DFT results

According to r²SCAN-D4//ωB97X-D3(BJ), the gas-phase dissociative electron attachment e⁻ + Sn(CH2tBu)Cl3 → Sn(CH2tBu)Cl2 + Cl⁻ (remark: not checked against measurements) has a thermochemical threshold energy at 0 K of 0.09 eV. At the PBE0-D3(BJ)//ωB97X-D3(BJ) level, the gas-phase dissociative electron attachment e⁻ + Nb(NtBu)F2 → Nb(NtBu)F⁻ + F (remark: not checked against measurements; a ground state's spin is unsure) shows a thermochemical threshold energy at 0 K of 5.06 eV. At the B2GP-PLYP-D3(BJ)//ωB97X-D3(BJ) level, the gas-phase dissociative ionization e⁻ + dmamp → (CH3)2NCH2C(O)CH3 + CH3⁺ + 2 e⁻ (parent molecule: 1-dimethylamino-2-methyl-2-propoxyl radical) (remark: not checked against measurements) shows a thermochemical threshold energy at 0 K of 9.76 eV. At the r²SCAN-D4//ωB97X-D3(BJ) level, the gas-phase dissociative electron attachment e⁻ + InH(OtBu) → InH + OtBu⁻ (remark: not checked against measurements) shows a thermochemical threshold energy at 0 K of 0.30 eV. At the B2GP-PLYP-D3(BJ)//ωB97X-D3(BJ) level, the reaction Si(NH₂)₂(g) + e⁻ → Si(NH₂)(g) + NH₂⁺(g) + 2e⁻ (remark: not checked against measurements) shows a thermochemical threshold energy at 0 K of 15.30 eV. According to ωB97M-V//ωB97X-D3(BJ), the gas-phase ion-pair formation e⁻ + NiCpH → NiH⁺ + Cp⁻ + e⁻ (remark: not checked against measurements; unsure, as CCSD(T) disagrees) has a thermochemical threshold energy at 0 K of 9.51 eV. At the B2GP-PLYP-D3(BJ)//ωB97X-D3(BJ) level, the gas-phase dissociative electron attachment e⁻ + GeH2(AsH3) → GeH2⁻ + AsH3 (remark: not checked against measurements) shows a thermochemical threshold energy at 0 K of -0.29 eV. At the ωB97M-V//ωB97X-D3(BJ) level, the gas-phase dissociative electron attachment e⁻ + SiH2(AsH3) → SiH(AsH3) + H⁻ (remark: not checked against measurements) shows a thermochemical threshold energy at 0 K of 2.50 eV.